First-principles data

Compound  Symmetry  Method  Result
tetragonal La₅PdTe₄  I4/mmm  r2SCAN+rVV10  mean Bader basin volume V_Bader of La 24.6 Å3; mean Bader basin volume V_Bader of Pd 36.6 Å3; mean Bader basin volume V_Bader of Te 41.7 Å3
tetragonal MgRhSn  P4/nmm  DFT-r2SCAN  mean Bader basin volume V_Bader of Mg 6.5 Å3; mean Bader basin volume V_Bader of Rh 21.9 Å3; mean Bader basin volume V_Bader of Sn 30.0 Å3
tetragonal CdZnS₂  I4̄2d  DFT-r2SCAN  mean Bader basin volume V_Bader of Cd 20.2 Å3; mean Bader basin volume V_Bader of Zn 13.4 Å3; mean Bader basin volume V_Bader of S 27.8 Å3
In2Sn2S5  C2/m  r2SCAN+rVV10  mean Bader basin volume V_Bader of In 17.7 Å3; mean Bader basin volume V_Bader of Sn 23.1 Å3; mean Bader basin volume V_Bader of S 28.8 Å3
monoclinic FrLiSO₃·2H₂O  Cm  DFT-r2SCAN  mean Bader basin volume V_Bader of Fr 41.2 Å3; mean Bader basin volume V_Bader of Li 3.1 Å3; mean Bader basin volume V_Bader of H 1.8 Å3; mean Bader basin volume V_Bader of S 13.3 Å3; mean Bader basin volume V_Bader of O 18.2 Å3
C14H15ClHg2I2N2OS  P-1  r2SCAN+rVV10  mean Bader basin volume V_Bader of N 13.7 Å3; mean Bader basin volume V_Bader of H 6.3 Å3; mean Bader basin volume V_Bader of Hg 25.6 Å3; mean Bader basin volume V_Bader of C 10.4 Å3; mean Bader basin volume V_Bader of O 17.5 Å3; mean Bader basin volume V_Bader of S 17.1 Å3
trigonal BiAlV₂O₈  P3̄m1  DFT-r2SCAN  mean Bader basin volume V_Bader of Bi 17.4 Å3; mean Bader basin volume V_Bader of Al 3.2 Å3; mean Bader basin volume V_Bader of V 7.6 Å3; mean Bader basin volume V_Bader of O 15.3 Å3
monoclinic CaMnB₂O₅  P2₁/c  r2SCAN+U  mean Bader basin volume V_Bader of Ca 12.1 Å3; mean Bader basin volume V_Bader of Mn 9.8 Å3; mean Bader basin volume V_Bader of B 1.5 Å3; mean Bader basin volume V_Bader of O 14.6 Å3
hexagonal Nb₃MoS₆  P6₃22  DFT-r2SCAN  mean Bader basin volume V_Bader of Nb 13.2 Å3; mean Bader basin volume V_Bader of Mo 13.9 Å3; mean Bader basin volume V_Bader of S 20.9 Å3
β-technetium trichloride  -  r2SCAN+rVV10  mean Bader basin volume V_Bader of Tc 12.9 Å3; mean Bader basin volume V_Bader of Cl 24.1 Å3
LiTa4O8  Cm  DFT-r2SCAN  mean Bader basin volume V_Bader of Li 3.9 Å3; mean Bader basin volume V_Bader of Ta 11.7 Å3; mean Bader basin volume V_Bader of O 13.1 Å3
monoclinic RuPSe  P2₁/c  DFT-r2SCAN  mean Bader basin volume V_Bader of Ru 14.8 Å3; mean Bader basin volume V_Bader of P 16.0 Å3; mean Bader basin volume V_Bader of Se 18.5 Å3
orthorhombic Nb₁₂RhSn₃  Pmmm  DFT-r2SCAN  mean Bader basin volume V_Bader of Nb 17.0 Å3; mean Bader basin volume V_Bader of Rh 21.3 Å3; mean Bader basin volume V_Bader of Sn 22.2 Å3
monoclinic Li₃RaAs₂  C2/m  DFT-r2SCAN  mean Bader basin volume V_Bader of Li 4.0 Å3; mean Bader basin volume V_Bader of Ra 32.8 Å3; mean Bader basin volume V_Bader of As 44.6 Å3
orthorhombic V₂IrPt₅  Amm2  DFT-r2SCAN  mean Bader basin volume V_Bader of V 8.9 Å3; mean Bader basin volume V_Bader of Ir 16.4 Å3; mean Bader basin volume V_Bader of Pt 16.5 Å3
C9H5Cl2NO  P2/c  r2SCAN+rVV10  mean Bader basin volume V_Bader of C 9.2 Å3; mean Bader basin volume V_Bader of H 5.1 Å3; mean Bader basin volume V_Bader of O 16.3 Å3; mean Bader basin volume V_Bader of N 13.9 Å3; mean Bader basin volume V_Bader of Cl 29.9 Å3